DFT results

The band of the rock of CH3 bonded to C (the 2nd highest in wavenumber of 4 such; 3 modes per cell) at the reacting site after the step N-H* + Hf(NEtMe)4 → N-Hf(NEtMe)3* + HNEtMe on α-cristobalite SiO2(101) slab bearing 4.9 NH2 per square nanometer of surface (1.6 nm² supercell) was studied in r2SCAN+rVV10 (remark: one of several forms of this termination; the product may have lower forms), where its relative weight of the specified vibration in the band equals 42 %.

The band of the bend of NH bonded to two Si (mixed with the Si-N stretch of NH2 bonded to Si; the 3rd highest in wavenumber of 4 such; one mode per cell) at the reacting site after the step N-HfCl3* + NH3 → N-HfCl2(NH2)* + HCl (earlier: HfCl4 binds at N-H and loses Cl as HCl) on β-Si3N4(0001) with 6.0 NH2 and 6.0 NH per nm² (1.5 nm² cell) was studied in r2SCAN+rVV10 (remark: the product may have lower forms), where its relative weight of the specified vibration in the band equals 25 %.

Within r2SCAN+rVV10, the band of the bend of OH bonded to Al (mixed with the antisymmetric Al-O stretch of OH bonded to three Al; bend of OH bonded to three Al; 7 modes per cell) on hydroxylated α-Al2O3(0001) surface with 5.1 terminal and 5.1 bridging OH groups per nm² (1.4 nm² supercell) is found to have a relative weight of the specified vibration in the band of 52 %.

The band of the scissor of SiH2 bonded to Si (mixed with the scissor of SiH2 bonded to two Si; one mode per cell) at the reacting site after the step Si2H6(g) → Si2H5* + H* (at the two atoms of one dimer (bare Si and bare Si)) on clean Si0.75Ge0.25(001)-2×1 (2.4 nm² supercell) was studied in r2SCAN+rVV10 (remark: the product may have lower forms), where its relative weight of the specified vibration in the band equals 73 %.

Within r2SCAN+rVV10, the band of the wag of BH2 bonded to Ge and Si (mixed with the Ge-B stretch of BH2 bonded to Ge and Si; bend of SiH bonded to B and two Si; the lower in wavenumber of 2 such; one mode per cell) at the reacting site after the step BH3(g) → BH2* + H* (at the two atoms of one dimer (bare Si and bare Ge)) on otherwise H-covered Si(001)-2×1 (2.4 nm² cell) (remark: the product may have lower forms) is found to have a relative weight of the specified vibration in the band of 42 %.

Within r2SCAN+rVV10, the band of the skeletal bend at Si bonded to two C, N and O (mixed with the Hf-O stretch of O bonded to Hf and Si; the higher in wavenumber of 2 such; one mode per cell) at the reacting site after the step O-H* + SiMe2(NMe2)2 → O-SiMe2(NMe2)* + HNMe2 on hydroxylated m-HfO2(-111) (2.3 terminal OH and 2.3 μ-OH per nm²) (1.3 nm² supercell) (remark: the product may have lower forms; less sure, as it couples to atoms that were held) is found to have a relative weight of the specified vibration in the band of 34 %.

Within r2SCAN+rVV10, the band of the rock of CH3 bonded to C (mixed with the rock of CH2 bonded to C and N; the 3rd highest in wavenumber of 3 such; one mode per cell) at the reacting site after the step O-H* + Hf(NEtMe)4 → O-Hf(NEtMe)3* + HNEtMe on Ge(100)-(2×1) with coadsorbed OH and H (one pair per dimer, all OH along one edge of the dimer row) (1.3 nm² supercell) (remark: the product may have lower forms) is found to have a relative weight of the specified vibration in the band of 45 %.

Within r2SCAN+rVV10, the band of the rock of NH2 bonded to Al (mixed with the Al-N stretch of NH2 bonded to Al; 6 modes per cell) at the reacting site before the step N-H* + MoO2Cl2 → N-MoO2Cl* + HCl on NH2/H-terminated AlN(10-10) (one NH2 on each surface Al, one H on each surface N) (0.9 nm² supercell) is found to have a relative weight of the specified vibration in the band of 68 %.